r2SCAN meta-GGA run on hexagonal vanadium diboride finished: product λ⟨ω²⟩ of EPC constant and mean square phonon frequency in r2SCAN, with any SOC correction = 903 meV², r2SCAN logarithmically averaged phonon energy ħω_log, with the spin-orbit coupling correction if any = 43.9 meV
r2SCAN meta-GGA run on Sc2InSe4 in Cmcm finished: product λ⟨ω²⟩ of EPC constant and mean square phonon frequency in r2SCAN, with any SOC correction = 63 meV², r2SCAN logarithmically averaged phonon energy ħω_log, with the spin-orbit coupling correction if any = 8.6 meV, superconducting thermodynamic critical field Bc at T = 0 K = 0 mT